DFT results

[DFT (LDA)] Mg5Zn (P-6m2): N(E) within ~0.2 eV of E_F = 0.396 states/eV per atom
[DFT-PBEsol] MgSc5Ir4 (P4/mmm), (110) surface, 8.9 Å film: N(E) within ~0.2 eV of E_F = 0.726 states/eV per atom
[DFT (r2SCAN)] Pd2Mg5Sr(010) surface (Immm), film 8.2 angstroms in thickness (remark: doubtful): N(E) within ~0.2 eV of E_F = 0.481 states/eV per atom
[DFT (r2SCAN)] Au3LaSr(001) surface (Cmcm), film 4.6 angstroms in thickness: N(E) within ~0.2 eV of E_F = 0.673 states/eV per atom
[EV93] HfTa2Mn3, (110) film, about 9 Å thick, with Re for the outermost Mn: N(E) within ~0.2 eV of E_F = 0.857 states/eV per atom
[DFT-PBEsol] Au2YMg(110) surface (P4/mmm), film 7.2 angstroms in thickness: N(E) within ~0.2 eV of E_F = 0.579 states/eV per atom
[HSEsol] IrNb8(001) surface (Fmmm), film 13.7 angstroms in thickness: N(E) within ~0.2 eV of E_F = 0.739 states/eV per atom
[hybrid DFT (HSE06)] Zn2Ag3La(10-10) surface (P63/mmc), film 11.8 angstroms in thickness: N(E) within ~0.2 eV of E_F = 0.399 states/eV per atom